DFT results

DFT-r2SCAN run on Hf5N2 (space group C2/c) finished: bulk elastic modulus = 174 GPa
DFT-r2SCAN run on Zr2InN (space group P63/mmc) finished: bulk elastic modulus = 143 GPa